WFe$_{4}$Pd [F$\bar{4}$3m] was studied in r2SCAN, where its per-atom electron population of the occupied W(5d) states equals 5.0, its occupied W 5d band center relative to the Fermi level equals -2.84 eV, its per-atom electron population of the occupied Fe(3d) states equals 6.8, its occupied Fe 3d band center relative to the Fermi level equals -2.67 eV, its per-atom electron population of the occupied Pd(4d) states equals 9.2 and its occupied Pd 4d band center relative to the Fermi level equals -3.63 eV. Within r2SCAN, Mg$_{4}$MnN$_{4}$ [P$\bar{1}$] is found to have an electron effective mass at 19° from [1$\bar{1}$$\bar{1}$] of 0.94 mₑ, an electron effective mass at 23° from [01$\bar{1}$] of 2.0 mₑ and an electron effective mass at 16° from [110] of 15 mₑ. CaIr$_{2}$Al$_{2}$ [P4/mbm] was studied in r2SCAN, where its volume-specific absorption cross-section σ$_{abs}$/V of a small sphere in H₂O (400–700 nm) equals 17 μm²/μm³ and its volume-specific absorption cross-section σ$_{abs}$/V of a small sphere in H₂O (700–1350 nm) equals 7.5 μm²/μm³. Within r2SCAN+rVV10, Cs$_{2}$NpBr$_{4}$Cl$_{2}$ [C2/m] is found to have a DOS effective mass m$_{d}$* of the conduction band of 13 mₑ, a N$_{c}$ at 300 K of 1.1e+21 per cm³, a CB1–CB2 separation within the CBM spin channel of 0.00 eV, an effective mass of holes of 36 mₑ, an effective hole mass for density of states calculations of 17 mₑ and a valence band effective density of states N$_{v}$ at 300 K of 1.8e+21 per cm³.